First-principles data

compound  system  functional  remark  result
amorphous oxide of Ga and Zn in the atomic ratio 2:1  Ga atom (bonded to 4 O at 1.81 to 1.89 Å), defect-free, quenched sample 5  r2SCAN with semicore states  such values missed their lab check; a learned potential made the glass  gallium-71 quadrupolar coupling C_Q 17.9 MHz
4H-silicon carbide  Al–C defect pair (Al_Si–C_Si), 4H polytype, charge -1, on the Si site with 4 C at 1.88 to 1.89 Å, atom: C with 4 C at 1.63 to 1.69 Å, part of the defect  r2SCAN ΔSCF  such values missed their lab check  C 1s BE shift referenced to the mean over C sites in the pristine host 2.94 eV; initial-state contribution to the C 1s core-level shift relative to the average over C sites in the perfect crystal 3.12 eV; final-state term of the C 1s CLS (referenced to the mean of all C sites in the defect-free bulk) -0.18 eV
TS3, acid (H3O⁺) hydrolysis of the Si-N bond of SiF3-NHSi(NH2)3 (SiN_x cluster), aq.  3 further explicit waters, etchant at 1 mol/L, associative path; at this point: H transfer  B3LYP-D4/C-PCM  -  r(Si–N_leaving) 1.814 Å; absolute value of the imaginary frequency 990 cm-1
Zn2SnO4 (P4122) with a 1.56% F fraction on the O sublattice (7.7×10²⁰ cm⁻³)  periodic array of neutral dopants, site beside 3 Zn and 1 Sn, at the undoped r2SCAN lattice, site symmetry 1, no spin-orbit coupling  r²SCAN  not checked against measurements; another form is close in energy, and other methods may prefer it  Fermi level relative to the conduction band minimum of the undoped host at the same electron concentration with a jellium background 0.969 eV